DFT results

When the (001) surface of VPd (P4/nmm) (5.9 Å film) is calculated with r²SCAN+D3(BJ)+SOC, the surface energy is 2.21 J/m2.
When a neutral platinum vacancy defect (v_{Pt}) (site 1 of 5) in tetragonal WPt14Pd intermetallic (P4/mmm, tetragonal) (32-atom supercell, elemental reference states) is calculated with BEEF-vdW (remark: doubtful: it includes the strain energy of another functional's geometry), the formation energy is 0.48 eV.